DFT results

Task: estimate the DFT-PBE result for V_Ir^{0} in hollandite KIr4O8 [I4/m] (supercell of 26 atoms).
Answer: average outward breathing displacement of the defect's nearest neighbours 0.178 Å and maximum atomic displacement in the host lattice 0.662 Å

Task: estimate the DFT (LDA) result for the (11-20) surface of Ni2GaAl2 [P3m1] (8.0 Å film) (remark: doubtful).
Answer: DOS near EF (about ±0.2 eV) 0.450 states/eV per atom

Task: estimate the GLLB-SC result for rhombohedral Sn4Se7S [R3m].
Answer: CBM effective mass 0.36 m_e

Task: estimate the PW91 result for a neutral H interstitial in TiHfCN [R3m] (28-atom cell).
Answer: DOS near EF (about ±0.4 eV) 0.290 states/eV per atom